DFT results

r2SCAN molecular dynamics run on initially clean buckled-dimer Si(100)-p(2×2) with 13.5 F atoms added per nm², one impact of a neutral 25 eV Ar atom, incident along the normal, aimed at a point 0.1 Å from the highest Si atom, on a line that passes 1.30 Å from F 0.8 Å above the top and 1.50 Å from F 0.6 Å above the top, slab at 0 K (remark: not checked against measurements; one trajectory, not a mean) finished: number of the slab's bonds left broken (between the atoms that remain, after relaxing) = 0.00, number of new bonds in the slab (between the atoms that remain, after relaxing) = 1
rev-vdW-DF2 run on AlCl3F adsorbed on Al/Rh-terminated RhAl(110) (remark: this method missed its lab check; some starts fell apart, so it may be short-lived) finished: formation energy relative to Al(s), HCl(g), HF(g) and H2(g) = -6.26 eV
r2SCAN+rVV10 run on antipolar o-Hf0.5Zr0.5O2 (Pbca) with Ce substituted at 6.25% of the cation sites, on a (001) polar-phase template at -1% epitaxial strain, in its own energetically favored orientation, one Hf15Zr15Ce2O64 quasirandom configuration finished: V/N_cation = 33.48 Å^3, mean in-plane stress (tensile positive) = -3.2 GPa
ωB97X-D3(BJ) run on gas-phase reaction HCl + cyclo[CH2SiH2CH2SiH2] → CH3SiH2CH2SiH2Cl, second reactant: a molecular model of a carbosilane ring of two Si; surface modeled: a low-k organosilicate finished: molar activation entropy from infinitely separated reactants along the singlet reaction path at 1 bar and 298 K = -133.5 J/(mol K), zero-point energy of the singlet transition state relative to the separated reactants = 5.8 kJ mol⁻¹
ωB97M-V//ωB97X-D3(BJ) run on gas-phase ion-pair formation e⁻ + IrCp(C2Me2) → IrCp⁻ + MeC≡CMe⁺ + e⁻, C2Me2: 2-butyne (remark: not checked against measurements) finished: 0 K thermochemical threshold energy = 12.37 eV
RPBE//rev-vdW-DF2 run on the reaction Ti(N(CH3)2)2(NH2)Cl2* → Ti(N(CH3)2)2Cl2* + NH2* on N/Ti-terminated TiN(100) finished: activation energy from the adsorbed reactant = 1.09 eV
RPBE ΔSCF on r2SCAN+rVV10 geometries run on bare (110) face of NiAl, surface Ni atom (bonded to H, 6 Al and 4 Ni, and to Si of the adsorbate; level with the adsorbate-free surface's top heavy atom) beside intact adsorbed SiH3, θ = 1.08 nm⁻² (remark: its lab check passed, but had no case like this) finished: Ni 2p3/2 BE (vs. EF, one-point calibration to experiment) = 853.06 eV, Ni 2p3/2 chemical shift referenced to the substrate's own Ni 2p3/2 line = 0.19 eV
harmonic transition-state theory on RPBE//rev-vdW-DF2 run on CN(a) → C(a) + N(a) step on a Mo3Si(110) slab with Si termination (remark: the barrier may be too low, as DFT didn't follow the whole path) finished: log₁₀ of the forward rate constant kf (s⁻¹) at 200 °C = -1.1, log₁₀ of the forward rate constant kf (s⁻¹) at 300 °C = 1.4, log₁₀ of the forward rate constant kf (s⁻¹) at 400 °C = 3.0, log10 of the reverse rate constant in s⁻¹ at 300 °C, per site at unit coverages = 5.7